| crystal | space group | functional | result | experiment |
|---|---|---|---|---|
| K₉Se | P3̄m1 | r²SCAN | net magnetic moment μ 0.00 μ_B/atom | - |
| Zn₂Li₃NaCl₈ | P2₁/m | r²SCAN+rVV10 | density 2.59 g cm⁻³; energy relative to competing phases 5 meV per atom; cohesion energy 3.25 eV atom⁻¹ | - |
| In₄MgNa₂ | I4/mmm | r²SCAN | density 5.02 g cm⁻³; cohesion energy 2.11 eV atom⁻¹; DOS(EF) 0.27 per eV per atom | - |
| wurtzite lithium bromide | - | HSE06 | theoretical minimum direct band gap 6.15 eV | LiBr (Fm-3m): band gap = 7.9 eV |
| potassium tetrafluoroaluminate | P2₁/c | r²SCAN | ε∞ 1.94; minimum optical vibrational frequency 29 cm⁻¹; ω_max(Γ) with LO–TO splitting 778 cm⁻¹; 1/ε∞ − 1/ε_0 0.414 | - |
| BeOs₂Si | P4/mmm | r²SCAN | average volume per atom 11.7 Å^3/atom | - |
| α-Hg₃S₂Cl₂ | - | a fit to the RPA's screening (on r²SCAN's bands) | screening parameter 1.25 Å⁻¹ | - |
| La₂Li₂Ge₃ | Cmcm | r²SCAN+rVV10 | density 5.62 g cm⁻³; energy relative to competing phases -11 meV per atom; cohesion energy 4.23 eV atom⁻¹; DOS(EF) 0.15 per eV per atom | - |
| KYI3 | P63 | r²SCAN+rVV10 | average volume per atom 40.9 Å^3/atom | - |
| BeThLaSi₃ | Fmmm | r²SCAN | lowest principal value of ρe-ph at 300 K from the r2SCAN functional 24.64 uOhm cm | - |
| Al₄CaNa | F4̄3m | r²SCAN | average volume per atom 20.8 Å^3/atom | - |
| Tc₂CaP₂ | I4/mmm | PBEsol | current spin polarisation (positive for majority spin) 0.0 % | - |
| BaTeF₆ | Fdd2 | r²SCAN | static εr 7.9 | - |
| CdAu₂La₂ | P4/mbm | r²SCAN | logarithmic average phonon frequency ω_log in r2SCAN 7.8 meV; clean-limit London penetration depth (r2SCAN) 64 nm; coherence length ξ of the defect-free superconductor calculated with the r2SCAN functional 292 nm; relative width of the superconducting gap distribution on the Fermi surface (r2SCAN functional) 33 %; λ × mean-squared phonon energy 50 meV² | - |
| SnLi | I4/mmm | r²SCAN | formation energy -0.30 eV atom⁻¹ | SnLi (ζ): formation enthalpy = -70.2 kJ/mol |
| CdLi₂F₄ | C2/m | HSE06 | theoretical band gap 6.60 eV | - |
| rhombohedral SbI3 | R-3 | r²SCAN+D3, averaged at 300 K | average hole effective mass 2.381 m_e | - |
| CoVP | Pnma | r²SCAN | formation energy -0.84 eV atom⁻¹ | - |
| GaCu₄La | Cmmm | r²SCAN | net magnetic moment μ 0.00 μ_B/atom | - |
| TlZrLi₂ | Fm3̄m | r²SCAN | average volume per atom 17.6 Å^3/atom | - |
| CaAg₂C₄N₄ | P2/m | r²SCAN | average volume per atom 18.7 Å^3/atom | - |
| Au₃V₈Li₂H₇ | I4̄m2 | r²SCAN | net magnetic moment μ 0.00 μ_B/atom | - |
| ZnPdLi₂ | F4̄3m | PBE | net magnetic moment μ 0.00 μ_B/atom | - |
| GaLuC | Cmcm | r²SCAN | density 9.47 g cm⁻³; energy relative to competing phases 48 meV per atom; cohesion energy 5.40 eV atom⁻¹; DOS(EF) 0.12 per eV per atom | - |